Computed values

SnTe<sub>8</sub>W (P422) by PBE => lowest optical phonon at the zone centre (negative if imaginary) 18.82 cm⁻¹
ordered Ga<sub>0.5</sub>Al<sub>0.5</sub>Sb (Pmn2<sub>1</sub>) by PBE => lowest optical phonon at the zone centre (negative if imaginary) 53.09 cm⁻¹